Computed values

Task: estimate the DD-PBE0 on HSE06 geometries result for the point defect Sc_Si in diamond cubic elemental silicon (charge 0, spin 1/2, about Cs symmetry, nucleus: Sc with 4 Si at 2.61 to 2.67 Å, part of the defect, 2.67 Å from the atom with the most spin) (remark: sensitive to the k-mesh).
Answer: net spin on the atom (in its Voronoi cell) 0.176 electrons

Q: What does r²SCAN on HSE06 geometries give for the Sn_Si–N_O center in low quartz (silicon(IV) oxide) (charge 0, spin 1/2, about C1 symmetry, nucleus: Si with 3 O at 1.60 to 1.62 Å and 1 N at 1.71 Å, 1.71 Å from the atom with the most spin)?
A: The net spin on the atom (in its Voronoi cell) is 0.004 electrons.

Task: estimate the r²SCAN on HSE06 geometries result for the point defect Al_Hf in hafnium(IV) oxide (HfO2) (space group Pca21) (charge +1, spin 1, about C1 symmetry, nucleus: O with 1 Al at 1.94 Å and 3 Hf at 2.14 to 2.39 Å, 2.68 Å from the atom with the most spin) (remark: a lower, rearranged state exists; the electron may be partly the host's own).
Answer: net spin on the atom (in its Voronoi cell) 0.051 electrons

Task: estimate the PBEsol on HSE06 geometries result for P on Si's site in beta-Si3N4 (space group P63/m) (charge -2, spin 1/2, about C1 symmetry, nucleus: P with 2 N at 1.73 to 1.76 Å, part of the defect and with the most spin) (remark: this charge is never the stable one).
Answer: net spin on the atom (in its Voronoi cell) 0.523 electrons